When dissolved Cr in W2C in P-31m (rich limits set by the pure elements or spontaneous vacancies, ignoring other compounds) is calculated with PBEsol on r2SCAN geometries (remark: the same calculation in r2SCAN missed its lab check), the W-rich equilibrium activation enthalpy of diffusion via V_W, with its most stable site as the zero of energy is 4.21 eV and the Q (V_W mechanism, equilibrium, C-rich, from the most stable site) is 4.10 eV.
When dissolved Sb in WC in P-6m2 (rich limits set by the pure elements or spontaneous vacancies, ignoring other compounds) is calculated with PBEsol on r2SCAN geometries (remark: the same calculation in r2SCAN missed its lab check), the W-rich equilibrium activation enthalpy of diffusion via V_W, with its most stable site as the zero of energy is 10.23 eV, the Q (V_C mechanism, equilibrium, W-rich, from the most stable site) is 7.89 eV, the Q (V_W mechanism, equilibrium, C-rich, from the most stable site) is 9.74 eV and the C-rich equilibrium activation enthalpy of diffusion via V_C, with its most stable site as the zero of energy is 9.37 eV.